| Formula | Space group | Case | Method | Remark | Result |
|---|---|---|---|---|---|
| Al8Mo3 | C2/m | Al on Mo's site, site of multiplicity 4 and symmetry m, cell with β = 101° | r2SCAN + dilute-defect thermodynamics | not checked against measurements; uses lower magnetic states in which it wasn't relaxed | effective formation energy at 300 °C in the stoichiometric crystal 2.14 eV; effective defect formation energy E_f,eff from the local Arrhenius slope of concentration at 300 °C, off-stoichiometric with 0.2 at.% excess Al 0.00 eV; effective defect formation energy E_f,eff from the local Arrhenius slope of concentration at 300 °C, off-stoichiometric with 0.2 at.% excess Mo 4.03 eV |
| orthorhombic zirconium disilicide | No. 63 | Zr vacancy | r2SCAN + dilute-defect thermodynamics | this method missed its lab check on diffusion in compounds | effective formation energy at 300 °C in the stoichiometric crystal 1.10 eV; effective defect formation energy E_f,eff from the local Arrhenius slope of concentration at 300 °C, off-stoichiometric with 0.2 at.% excess Si 0.00 eV; effective defect formation energy E_f,eff from the local Arrhenius slope of concentration at 300 °C, off-stoichiometric with 0.2 at.% excess Zr 3.30 eV |
| cubic AlSc | No. 221 | interstitial Sc, two Sc atoms sharing one Sc site, pair axis roughly ∥ ⟨101⟩ | RPBE + dilute-defect thermodynamics | not checked against measurements | effective formation energy at 300 °C in the stoichiometric crystal 3.96 eV; effective defect formation energy E_f,eff from the local Arrhenius slope of concentration at 300 °C, off-stoichiometric with 0.2 at.% excess Al 4.48 eV; effective defect formation energy E_f,eff from the local Arrhenius slope of concentration at 300 °C, off-stoichiometric with 0.2 at.% excess Sc 3.62 eV |
| orthorhombic Al3Ni5 | No. 65 | interstitial Al, Al-Ni mixed dumbbell on the Ni site, approximately along ⟨100⟩, a < b | PBEsol + dilute-defect thermodynamics | not checked against measurements | effective formation energy at 300 °C in the stoichiometric crystal 4.38 eV; effective defect formation energy E_f,eff from the local Arrhenius slope of concentration at 300 °C, off-stoichiometric with 0.2 at.% excess Al 4.10 eV; effective defect formation energy E_f,eff from the local Arrhenius slope of concentration at 300 °C, off-stoichiometric with 0.2 at.% excess Ni 4.65 eV |
| orthorhombic palladium monosilicide | No. 62 | interstitial Pd, in an interstitial hole (non-split), lowest formation energy among the sites found | PBEsol + dilute-defect thermodynamics | not checked against measurements | effective formation energy at 300 °C in the stoichiometric crystal 2.03 eV; effective defect formation energy E_f,eff from the local Arrhenius slope of concentration at 300 °C, off-stoichiometric with 0.2 at.% excess Pd 1.22 eV; effective defect formation energy E_f,eff from the local Arrhenius slope of concentration at 300 °C, off-stoichiometric with 0.2 at.% excess Si 2.86 eV |
| cubic AlZr3 | No. 221 | Zr on the Al site | r2SCAN + dilute-defect thermodynamics | not checked against measurements | effective formation energy at 300 °C in the stoichiometric crystal 0.86 eV; effective defect formation energy E_f,eff from the local Arrhenius slope of concentration at 300 °C, off-stoichiometric with 0.2 at.% excess Al 1.72 eV; effective defect formation energy E_f,eff from the local Arrhenius slope of concentration at 300 °C, off-stoichiometric with 0.2 at.% excess Zr 0.00 eV |
| OsAl | Pm-3m | Al on Os's site | PBEsol + dilute-defect thermodynamics | not checked against measurements; uses lower magnetic states in which it wasn't relaxed | effective formation energy at 300 °C in the stoichiometric crystal 1.11 eV; effective defect formation energy E_f,eff from the local Arrhenius slope of concentration at 300 °C, off-stoichiometric with 0.2 at.% excess Al 0.00 eV; effective defect formation energy E_f,eff from the local Arrhenius slope of concentration at 300 °C, off-stoichiometric with 0.2 at.% excess Os 2.21 eV |
| Pt2Al3 | P-3m1 | Pt on Al's site, site of multiplicity 2 and symmetry 3m. | RPBE + dilute-defect thermodynamics | not checked against measurements | effective formation energy at 300 °C in the stoichiometric crystal 2.43 eV; effective defect formation energy E_f,eff from the local Arrhenius slope of concentration at 300 °C, off-stoichiometric with 0.2 at.% excess Al 4.04 eV; effective defect formation energy E_f,eff from the local Arrhenius slope of concentration at 300 °C, off-stoichiometric with 0.2 at.% excess Pt 0.14 eV |
| cubic platinum dialuminide | No. 225 | interstitial Al, in an interstitial hole (non-split), lowest formation energy among the sites found | r2SCAN + dilute-defect thermodynamics | not checked against measurements | effective formation energy at 300 °C in the stoichiometric crystal 0.50 eV; effective defect formation energy E_f,eff from the local Arrhenius slope of concentration at 300 °C, off-stoichiometric with 0.2 at.% excess Al 0.01 eV; effective defect formation energy E_f,eff from the local Arrhenius slope of concentration at 300 °C, off-stoichiometric with 0.2 at.% excess Pt 0.75 eV |
| tetragonal pentatungsten trisilicide | No. 140 | Si on the W site, Wyckoff position of multiplicity 16, site symmetry m.. | PBEsol + dilute-defect thermodynamics | not checked against measurements | effective formation energy at 300 °C in the stoichiometric crystal 2.11 eV; effective defect formation energy E_f,eff from the local Arrhenius slope of concentration at 300 °C, off-stoichiometric with 0.2 at.% excess Si 0.60 eV; effective defect formation energy E_f,eff from the local Arrhenius slope of concentration at 300 °C, off-stoichiometric with 0.2 at.% excess W 2.69 eV |
| Al3Zr | Pm-3m | interstitial Al, in an open site, not as a dumbbell, lowest such form found | RPBE + dilute-defect thermodynamics | not checked against measurements | effective formation energy at 300 °C in the stoichiometric crystal 3.31 eV; effective defect formation energy E_f,eff from the local Arrhenius slope of concentration at 300 °C, off-stoichiometric with 0.2 at.% excess Al 3.12 eV; effective defect formation energy E_f,eff from the local Arrhenius slope of concentration at 300 °C, off-stoichiometric with 0.2 at.% excess Zr 3.50 eV |
| AuAl | P21/m | Al on Au's site, site of multiplicity 2 and symmetry m, lowest such form found, cell with β = 92° | r2SCAN + dilute-defect thermodynamics | not checked against measurements | effective formation energy at 300 °C in the stoichiometric crystal 0.85 eV; effective defect formation energy E_f,eff from the local Arrhenius slope of concentration at 300 °C, off-stoichiometric with 0.2 at.% excess Al -0.01 eV; effective defect formation energy E_f,eff from the local Arrhenius slope of concentration at 300 °C, off-stoichiometric with 0.2 at.% excess Au 1.96 eV |
| tetragonal diplatinum silicide | No. 139 | Pt vacancy | PBEsol + dilute-defect thermodynamics | the same calculation in r2SCAN missed its lab check on diffusion in compounds | effective formation energy at 300 °C in the stoichiometric crystal 1.29 eV; effective defect formation energy E_f,eff from the local Arrhenius slope of concentration at 300 °C, off-stoichiometric with 0.2 at.% excess Pt 1.94 eV; effective defect formation energy E_f,eff from the local Arrhenius slope of concentration at 300 °C, off-stoichiometric with 0.2 at.% excess Si 0.37 eV |
| Cu3Al | Pmmn | Al on Cu's site, site of multiplicity 2 and symmetry mm2, with the a axis shorter than b | r2SCAN + dilute-defect thermodynamics | not checked against measurements | effective formation energy at 300 °C in the stoichiometric crystal 0.39 eV; effective defect formation energy E_f,eff from the local Arrhenius slope of concentration at 300 °C, off-stoichiometric with 0.2 at.% excess Al 0.03 eV; effective defect formation energy E_f,eff from the local Arrhenius slope of concentration at 300 °C, off-stoichiometric with 0.2 at.% excess Cu 0.74 eV |
| hexagonal niobium disilicide | No. 180 | Nb on the Si site | RPBE + dilute-defect thermodynamics | not checked against measurements | effective formation energy at 300 °C in the stoichiometric crystal 3.25 eV; effective defect formation energy E_f,eff from the local Arrhenius slope of concentration at 300 °C, off-stoichiometric with 0.2 at.% excess Nb 0.00 eV; effective defect formation energy E_f,eff from the local Arrhenius slope of concentration at 300 °C, off-stoichiometric with 0.2 at.% excess Si 6.35 eV |
| cubic ruthenium monoaluminide | No. 221 | interstitial Ru, two Ru atoms sharing one Ru site, pair axis roughly ∥ ⟨010⟩ | r2SCAN + dilute-defect thermodynamics | not checked against measurements; uses lower magnetic states in which it wasn't relaxed | effective formation energy at 300 °C in the stoichiometric crystal 5.21 eV; effective defect formation energy E_f,eff from the local Arrhenius slope of concentration at 300 °C, off-stoichiometric with 0.2 at.% excess Al 5.69 eV; effective defect formation energy E_f,eff from the local Arrhenius slope of concentration at 300 °C, off-stoichiometric with 0.2 at.% excess Ru 4.73 eV |
| CuAl2 | I4/mcm | Cu on Al's site | r2SCAN + dilute-defect thermodynamics | not checked against measurements | effective formation energy at 300 °C in the stoichiometric crystal 0.69 eV; effective defect formation energy E_f,eff from the local Arrhenius slope of concentration at 300 °C, off-stoichiometric with 0.2 at.% excess Al 1.37 eV; effective defect formation energy E_f,eff from the local Arrhenius slope of concentration at 300 °C, off-stoichiometric with 0.2 at.% excess Cu 0.00 eV |
| orthorhombic ReAl6 | No. 63 | Re vacancy | PBEsol + dilute-defect thermodynamics | the same calculation in r2SCAN missed its lab check on diffusion in compounds | effective formation energy at 300 °C in the stoichiometric crystal 1.20 eV; effective defect formation energy E_f,eff from the local Arrhenius slope of concentration at 300 °C, off-stoichiometric with 0.2 at.% excess Al 0.11 eV; effective defect formation energy E_f,eff from the local Arrhenius slope of concentration at 300 °C, off-stoichiometric with 0.2 at.% excess Re 2.75 eV |
| hexagonal WAl5 | No. 182 | Al vacancy, site symmetry 3.2, mult. 2, lowest found of this type | PBEsol + dilute-defect thermodynamics | the same calculation in r2SCAN missed its lab check on diffusion in compounds | effective formation energy at 300 °C in the stoichiometric crystal 1.68 eV; effective defect formation energy E_f,eff from the local Arrhenius slope of concentration at 300 °C, off-stoichiometric with 0.2 at.% excess Al 1.93 eV; effective defect formation energy E_f,eff from the local Arrhenius slope of concentration at 300 °C, off-stoichiometric with 0.2 at.% excess W 1.43 eV |
| tetragonal Al3Ru2 | No. 139 | Al on the Ru site | r2SCAN + dilute-defect thermodynamics | not checked against measurements; uses lower magnetic states in which it wasn't relaxed | effective formation energy at 300 °C in the stoichiometric crystal 1.84 eV; effective defect formation energy E_f,eff from the local Arrhenius slope of concentration at 300 °C, off-stoichiometric with 0.2 at.% excess Al 0.00 eV; effective defect formation energy E_f,eff from the local Arrhenius slope of concentration at 300 °C, off-stoichiometric with 0.2 at.% excess Ru 3.69 eV |
| rhombohedral calcium disilicide | No. 166 | Ca vacancy | PBEsol + dilute-defect thermodynamics | the same calculation in r2SCAN missed its lab check on diffusion in compounds | effective formation energy at 300 °C in the stoichiometric crystal 1.04 eV; effective defect formation energy E_f,eff from the local Arrhenius slope of concentration at 300 °C, off-stoichiometric with 0.2 at.% excess Ca 3.19 eV; effective defect formation energy E_f,eff from the local Arrhenius slope of concentration at 300 °C, off-stoichiometric with 0.2 at.% excess Si 0.19 eV |
| cubic YAl2 | No. 227 | Al on the Y site | PBEsol + dilute-defect thermodynamics | not checked against measurements | effective formation energy at 300 °C in the stoichiometric crystal 1.70 eV; effective defect formation energy E_f,eff from the local Arrhenius slope of concentration at 300 °C, off-stoichiometric with 0.2 at.% excess Al 0.00 eV; effective defect formation energy E_f,eff from the local Arrhenius slope of concentration at 300 °C, off-stoichiometric with 0.2 at.% excess Y 3.42 eV |
| tetragonal ditantalum silicide | No. 140 | interstitial Ta, in an interstitial hole (non-split), lowest formation energy among the sites found | RPBE + dilute-defect thermodynamics | not checked against measurements | effective formation energy at 300 °C in the stoichiometric crystal 7.75 eV; effective defect formation energy E_f,eff from the local Arrhenius slope of concentration at 300 °C, off-stoichiometric with 0.2 at.% excess Si 8.56 eV; effective defect formation energy E_f,eff from the local Arrhenius slope of concentration at 300 °C, off-stoichiometric with 0.2 at.% excess Ta 6.64 eV |
| trigonal Al3Ni2 | No. 164 | Al vacancy, 1-fold Wyckoff position with site symmetry -3m. | r2SCAN + dilute-defect thermodynamics | this method missed its lab check on diffusion in compounds | effective formation energy at 300 °C in the stoichiometric crystal 3.02 eV; effective defect formation energy E_f,eff from the local Arrhenius slope of concentration at 300 °C, off-stoichiometric with 0.2 at.% excess Al 3.25 eV; effective defect formation energy E_f,eff from the local Arrhenius slope of concentration at 300 °C, off-stoichiometric with 0.2 at.% excess Ni 2.64 eV |
| trigonal Al3Cu2 | No. 164 | Cu vacancy | PBEsol + dilute-defect thermodynamics | the same calculation in r2SCAN missed its lab check on diffusion in compounds | effective formation energy at 300 °C in the stoichiometric crystal 0.22 eV; effective defect formation energy E_f,eff from the local Arrhenius slope of concentration at 300 °C, off-stoichiometric with 0.2 at.% excess Al 0.19 eV; effective defect formation energy E_f,eff from the local Arrhenius slope of concentration at 300 °C, off-stoichiometric with 0.2 at.% excess Cu 0.25 eV |
| orthorhombic scandium monosilicide | No. 63 | Si vacancy | PBEsol + dilute-defect thermodynamics | the same calculation in r2SCAN missed its lab check on diffusion in compounds | effective formation energy at 300 °C in the stoichiometric crystal 2.27 eV; effective defect formation energy E_f,eff from the local Arrhenius slope of concentration at 300 °C, off-stoichiometric with 0.2 at.% excess Sc 0.16 eV; effective defect formation energy E_f,eff from the local Arrhenius slope of concentration at 300 °C, off-stoichiometric with 0.2 at.% excess Si 3.58 eV |
| Al3Ti | I4/mmm | Al vacancy, site of multiplicity 2 and symmetry 4/mmm, D022 structure | r2SCAN + dilute-defect thermodynamics | this method missed its lab check on diffusion in compounds; uses lower magnetic states in which it wasn't relaxed | effective formation energy at 300 °C in the stoichiometric crystal 2.38 eV; effective defect formation energy E_f,eff from the local Arrhenius slope of concentration at 300 °C, off-stoichiometric with 0.2 at.% excess Al 2.71 eV; effective defect formation energy E_f,eff from the local Arrhenius slope of concentration at 300 °C, off-stoichiometric with 0.2 at.% excess Ti 2.04 eV |
| orthorhombic NiAl3 | No. 62 | Ni vacancy | PBEsol + dilute-defect thermodynamics | the same calculation in r2SCAN missed its lab check on diffusion in compounds | effective formation energy at 300 °C in the stoichiometric crystal 1.05 eV; effective defect formation energy E_f,eff from the local Arrhenius slope of concentration at 300 °C, off-stoichiometric with 0.2 at.% excess Al 0.00 eV; effective defect formation energy E_f,eff from the local Arrhenius slope of concentration at 300 °C, off-stoichiometric with 0.2 at.% excess Ni 1.84 eV |
| tetragonal pentamolybdenum trisilicide | No. 140 | Mo on the Si site, on the 8-fold Wyckoff site (m.2m) | RPBE + dilute-defect thermodynamics | not checked against measurements | effective formation energy at 300 °C in the stoichiometric crystal 1.01 eV; effective defect formation energy E_f,eff from the local Arrhenius slope of concentration at 300 °C, off-stoichiometric with 0.2 at.% excess Mo 0.00 eV; effective defect formation energy E_f,eff from the local Arrhenius slope of concentration at 300 °C, off-stoichiometric with 0.2 at.% excess Si 2.59 eV |
| hexagonal Al3Zr4 | No. 191 | Al on the Zr site, site point group 6mm, Wyckoff multiplicity 2 | RPBE + dilute-defect thermodynamics | not checked against measurements | effective formation energy at 300 °C in the stoichiometric crystal 1.46 eV; effective defect formation energy E_f,eff from the local Arrhenius slope of concentration at 300 °C, off-stoichiometric with 0.2 at.% excess Al 0.04 eV; effective defect formation energy E_f,eff from the local Arrhenius slope of concentration at 300 °C, off-stoichiometric with 0.2 at.% excess Zr 2.88 eV |
| cubic osmium monosilicide | No. 221 | interstitial Os, near-⟨01-1⟩ Os-Os split interstitial on the Os site | PBEsol + dilute-defect thermodynamics | not checked against measurements; uses lower magnetic states in which it wasn't relaxed | effective formation energy at 300 °C in the stoichiometric crystal 8.60 eV; effective defect formation energy E_f,eff from the local Arrhenius slope of concentration at 300 °C, off-stoichiometric with 0.2 at.% excess Os 7.41 eV; effective defect formation energy E_f,eff from the local Arrhenius slope of concentration at 300 °C, off-stoichiometric with 0.2 at.% excess Si 9.79 eV |
| tetragonal HfAl3 | No. 139 | Al vacancy, D0_22 structure, Wyckoff multiplicity 4, site symmetry -4m2 | r2SCAN + dilute-defect thermodynamics | this method missed its lab check on diffusion in compounds | effective formation energy at 300 °C in the stoichiometric crystal 2.63 eV; effective defect formation energy E_f,eff from the local Arrhenius slope of concentration at 300 °C, off-stoichiometric with 0.2 at.% excess Al 3.21 eV; effective defect formation energy E_f,eff from the local Arrhenius slope of concentration at 300 °C, off-stoichiometric with 0.2 at.% excess Hf 2.39 eV |